Task: estimate the r²SCAN result for the (Al_La + V_O) complex in hexagonal La2O3 (charge state 0, 4-coordinated O site, C1 but close to Cs symmetry).
Answer: mean distance from Al to 3 O neighbours (for the defect's Al) 1.850 Å and net spin moment 0 μB

Q: What does PBEsol at r2SCAN's lattice give for the (Al_Y + V_O) complex in C-type Y2O3 (C1-symmetric defect with net charge 0)?
A: The mean distance from Al to 3 O neighbours (for the defect's Al) is 1.883 Å.